Simulation summary

Ni_4 on TiN(111) whose next N layer is fully replaced by NH (lowest-energy geometry found, no chemical reaction with the support) was studied in RPBE (remark: the same calculation in r2SCAN+rVV10 missed its lab check; an idealized termination), where its binding energy per atom against isolated adatoms (positive if bound) equals 0.27 eV, its energy to detach one atom as an isolated adatom equals -0.18 eV, its energy per atom relative to the bulk metal equals 1.54 eV and its binding energy per atom against free atoms (positive if bound) equals 2.59 eV.

Within ωB97M-V//ωB97X-D3(BJ), gaseous SbCl2(OEt) (name: dichloro(ethoxo)antimony) is found to have a Cl 3p share of the orbital emptied by vertical ionization of 42 %, a Sb 5p share of the orbital emptied by vertical ionization of 25 %, a Sb 5s share of the orbital emptied by vertical ionization of 18 %, a O 2p share of the orbital emptied by vertical ionization of 8 % and a root-mean-square radius of the orbital emptied by vertical ionization of 2.2 Å.

The reaction [C5HF6O2]* + Hf(NMe2)4 → NMe2* + [C5HF6O2]Hf(NMe2)3 (Hf(NMe2)4 = tetrakis(dimethylamido)hafnium) at a full inhibitor layer of hexafluoroacetylacetone (enol) (bound by Hhfac + NH2* → C5HO2F6* + NH3; 1.7 per nm²) on NH₂/NH-terminated amorphous Si₃N₄ (4.3 NH₂/nm², 4.3 NH/nm²) (A = 1.16 nm², P = 10 Pa) was studied in transition-state theory on r²SCAN+rVV10 (remark: not checked against measurements; its edge-sharing tetrahedra may be unusually reactive; one patch of a glass that a learned potential made; the slab has a lower form; with estimated vibrations), where its log10 of the net rate per site in s⁻¹, ignoring competing reactions (150 °C) equals -22.3, its log10 of the net rate per site in s⁻¹, ignoring competing reactions (250 °C) equals -19.3 and its log10 of the net rate per site in s⁻¹, ignoring competing reactions (350 °C) equals -17.3.

CsCl-type ScPd (after r2SCAN structural relaxation) was studied in HSE06, where its ballistic conductance per area (across the (001) plane) equals 0.844 ×10¹⁵ S/m², its ballistic conductance per area (across the (110) plane) equals 0.965 ×10¹⁵ S/m² and its ballistic conductance per area (across the (111) plane) equals 1.02 ×10¹⁵ S/m².

Within RPBE//rev-vdW-DF2, the reaction Mo(N(CH3)2)4* → Mo(CH3NCH2)(N(CH3)2)3* + H* on Mo(111) is found to have an activation barrier from the adsorbed reactant of 0.28 eV and an energy of the transition state relative to the gas-phase reactant of -0.13 eV.

Pca2₁ Hf₀.₅Zr₀.₅O₂ with 12.5% Lu on cation sites, compensated by vacancies on 3.12% of O sites (unstressed, a single quasi-random Hf₁₄Zr₁₄Lu₄O₆₂ supercell, uniform P reversal in which polar and spacer layers trade places) was studied in r2SCAN (remark: the same calculation in r2SCAN+rVV10 missed its lab check; real films switch at far lower fields), where its intrinsic coercive field from the path's steepest slope (forward) equals 6.3 MV/cm and its intrinsic coercive field from the path's steepest slope (backward) equals 2.3 MV/cm.

NiSi [No. 59] (r2SCAN-relaxed structure, a < b < c) was studied in HSE06 + Boltzmann transport with a constant relaxation time (remark: the same calculation in r2SCAN missed its lab check on Hall coefficients for a constant mean free path; the mean Hall coefficient's sign depends on the scattering that is assumed), where its ordinary weak-field Hall coefficient at 295 K (negative if electron-like) (field along a) equals 2.15 ×10⁻¹⁰ m³/C, its ordinary weak-field Hall coefficient at 295 K (negative if electron-like) (field along b) equals -0.933 ×10⁻¹⁰ m³/C, its ordinary weak-field Hall coefficient at 295 K (negative if electron-like) (field along c) equals 1.63 ×10⁻¹⁰ m³/C and its ordinary weak-field Hall coefficient at 295 K (negative if electron-like) (averaged over directions) equals 0.949 ×10⁻¹⁰ m³/C.

Within r²SCAN+rVV10, the reaction Zr(C2H5)* + F* + Zn(C2H5)2(g) → Zr(C2H5)2* + ZnF(C2H5)(g) at the added Zr atom (originally bonded to 6 F) on β-ZrF₄(100) with one added ZrF₄ unit (surface unit cell of 1.54 nm²) (remark: not checked against measurements) is found to have a reaction energy of the ligand's uptake of 0.99 eV.

Within CCSD(T)//ωB97X-D3(BJ), the EI fragmentation SO₂(OH) + e⁻ → [OH]⁺ + SO₂ + 2e⁻ (gas phase) (remark: not checked against measurements) is found to have a thermochemical threshold energy at 0 K of 13.99 eV.

ZrSi2-type LuGe₂ (r²SCAN geometry, c < a < b setting) was studied in PBEsol + Boltzmann transport with a constant mean free path (remark: the same calculation in r2SCAN missed its lab check; so anisotropic that a polycrystal's value can lie far from the mean), where its apparent carrier density from the size of the mean Hall coefficient at 295 K equals 2.50 ×10²² cm⁻³ and its Hall mobility at 295 K per nm of mean free path equals 1.93 cm²/(V s).

Within transition-state theory on HSE06-D3(BJ)//r²SCAN+rVV10, the reaction Hf(NMe2)4 → HfC8H24N4(H2)* (in which the surface's O-H bond parts, with what it took from the surface in brackets; Hf(NMe2)4 = tetrakis(dimethylamido)hafnium) at a full inhibitor layer of bis(dimethylamino)dimethylsilane (bound by SiMe2(NMe2)2 + H* → SiC4H12N* + C2H7N; 3.1 per nm²), less one molecule per cell, on amorphous Ta₂O₅ with 4.7 OH/nm² (A = 1.27 nm², P = 10 Pa) (remark: not checked against measurements; a lower path may exist; from a constrained structure, not a true saddle; one patch of a glass that a learned potential made; the slab has a lower form; with estimated vibrations) is found to have a log10 of the rate constant of the reaction from the adsorbed state in s⁻¹ (250 °C) of -0.4.

The band of the S-H stretch of SH2 bonded to Zn (the 3rd highest in wavenumber of 6 such; one mode per cell) on zinc-blende ZnS(110) slab bearing two intact H₂S, one SH and one H for every three surface Zn atoms (1.2 nm² supercell) was studied in rev-vdW-DF2, where its mean length of the stretching bonds equals 1.385 Å.